[LDA] yttrium orthoniobate (YNbO₄) (space group I4₁/amd, tetragonal): mean electron effective mass = 0.94 m_e
[r²SCAN] Sr2SbBr (space group R-3m), (11-20) surface, 11.9 Å film: surface energy = 0.60 J/m2
[SG4] dithallium tritelluride (Tl₂Te₃) (space group C2/c, monoclinic), (010) facet, 9.7-Å-thick slab: ionization energy = 4.46 eV
[r²SCAN] AgMnO₂ (space group C2/m, monoclinic), Va_Mn (q = 0) defect, 36-atom supercell, referenced to the pure elements (remark: not the ground state): formation energy = 4.12 eV
[r²SCAN] W₂MoVTe₈ (space group P3m1, trigonal): largest spin moment on one atom = 1.242 μB
[PBEsol] Rb₈SeSTe₂ (space group P2/m, monoclinic): shear modulus (Hill average) = 6.15 GPa, Young's modulus (Hill average) = 16.18 GPa, highest zone-centre vibration of the computed cell = 149.3 cm⁻¹, energy of mixing from Rb4SeTe and Rb4STe in the R-3m structure = 0.573 meV/atom, Poisson's ratio (Hill average) = 0.315, longitudinal speed of sound in a polycrystal = 2.645 km/s
[r²SCAN+D3(BJ)] ZrOTe (space group P4/nmm), sheet, 2 layers: hole mass (harmonic mean over directions) = 0.328 m_e
[PBEsol] ZrTiCoNiGe₂ (space group Pm, monoclinic): calculated band gap = 0.00 eV